Simulation summary

Task: estimate the r2SCAN result for ScZr3F15 in R-3c (at 600 K).
Answer: lattice thermal conductivity along the a axis within a single 100 nm grain 1.8 W/(m K), intragranular κ_lat along the b axis (grain size 100 nm) 1.8 W/(m K) and lattice thermal conductivity along the c axis within a single 100 nm grain 2.3 W/(m K)

Q: What does r²SCAN+U give for Ca3MgFe2C6O18 in P-1 (for T = 600 K)?
A: The lattice thermal conductivity along the a axis within a single 100 nm grain is 2.4 W/(m K), the intragranular κ_lat along the b axis (grain size 100 nm) is 2.3 W/(m K) and the lattice thermal conductivity along the c axis within a single 100 nm grain is 1.7 W/(m K).